With r2SCAN+rVV10, we obtain for the band of the Hf-Cl stretch of Cl bonded to Hf (2 modes per cell) at the reacting site after the step O-HfCl3* + tBuOH → O-HfCl2(OtBu)* + HCl (earlier: HfCl4 binds at O-H and loses Cl as HCl) on α-cristobalite SiO2(101) with 4.9 single silanols per nm² (1.6 nm² cell) (remark: not checked against measurements; the product may have lower forms; less sure, as it couples to atoms that were held) an infrared intensity per cell for polarization perpendicular to the surface of 25 km/mol.